DFT results

Calculations on Co₃In₃P₄ (space group No. 229) with r2SCAN+rVV10 yield a mass density of 7.19 g/cm3, an E_hull (compound itself excluded from the hull) of 224 meV per atom, a cohesive energy of 3.87 eV/atom and a total density of states (TDOS) at E_F of 0.29 per eV per atom. Calculations on Pd₂AuGaO₅ (space group No. 11) with r2SCAN+rVV10 yield a mass density of 8.27 g/cm3, an E_hull (compound itself excluded from the hull) of 68 meV per atom and a cohesive energy of 4.20 eV/atom. With r2SCAN+rVV10, we obtain for WFeBi2 (space group Cm) a mass density of 11.05 g/cm3, an E_hull (compound itself excluded from the hull) of 79 meV per atom, a cohesive energy of 4.52 eV/atom and a total density of states (TDOS) at E_F of 0.33 per eV per atom. Calculations on Ag₂Cu₂O₂(SeO₃) (space group No. 2) with r2SCAN+rVV10 yield a mass density of 6.46 g/cm3, an E_hull (compound itself excluded from the hull) of 97 meV per atom and a cohesive energy of 3.73 eV/atom.